At the r2SCAN meta-GGA level, orthorhombic CsMgZn₃P₃ (cesium magnesium zinc phosphide) [Pmm2] shows a cell length a of 4.077 Å, a lattice constant b of 4.177 Å, a cell parameter along the c axis of 10.45 Å, a density ρ of 4.163 g cm⁻³, a mean nearest-neighbour distance of 2.598 Å and a mean interatomic distance between phosphorus and its 4 nearest neighbouring atoms of 2.473 Å.